| compound | symmetry | method | Nb–Cl nearest-neighbor distance [Å] | K–Br nearest-neighbor distance [Å] | K–Cl nearest-neighbor distance [Å] |
|---|---|---|---|---|---|
| K2NbBrCl6 | P1 | r2SCAN+rVV10 | 2.31 | 3.10 | 3.15 |